r2SCAN+rVV10 predicts that a surface Si atom (bonded to 4 Ni and Si, and to C of the adsorbate; level with the adsorbate-free surface's top heavy atom) beside intact adsorbed acetylacetone (enol) on bare NiSi(010), in the setting Pnma, whose b is the shortest axis (coverage 0.89 per nm²) (remark: the thin slab distorts; the surface is metastable, as it has a lower form) has a shortest Si-Ni bond distance of 2.32 angstrom, a max. Si-Ni bond distance of 2.42 angstrom, a r(Si-Si) of 2.60 angstrom and a substrate–adsorbate bond distance d(Si–C) of 1.97 angstrom.